Compound	Symmetry	Case	Method	Remark	Result
α-cristobalite SiO2(101) with 4.9 single silanols per nm²	-	band of the Si-O stretch of OH bonded to Mo and Si (mixed with the motion of the slab's own bonds; one mode per cell) at the reacting site after the step Mo(CO)6 → Mo(CO)5* + CO, 1.6 nm² cell	rev-vdW-DF2	the product may have lower forms	⟨d⟩ of the stretching bonds 1.665 Å
B-O5Ta2	C2/c, monoclinic	Cr in an interstitial position (Cr(i))	r²SCAN	-	net atomic charge of Cr from Bader analysis, defect charge state 0 1.24 e
gas-phase reaction Ge(iPrCp)2 → Ge(iPrCp) + iPrCp	-	-	a collision-limit estimate on ωB97M-V//PBE0-D3(BJ)	not checked against measurements	upper limit of log10 k∞ (k∞ in s⁻¹) at 200 °C -8.1; upper limit of log10 k∞ (k∞ in s⁻¹) at 300 °C -2.9; upper limit of log10 k∞ (k∞ in s⁻¹) at 400 °C 0.7
bare Ru(0001)	-	reaction Ru(PhEt)(Et-chd) → Ru(PhEt)* + Et-chd* (Ru(PhEt)(Et-chd) = (1-ethyl-1,4-cyclohexadiene)(ethylbenzene)ruthenium) at a full inhibitor layer of aniline (bound by aniline → C6H6N* + ½ H2; 1.9 per nm²), less one molecule per cell,, 1.57 nm² cell	optB88-vdW//r2SCAN+rVV10	not checked against measurements	ΔE_rxn (separated reactants → adsorbed products) -2.76 eV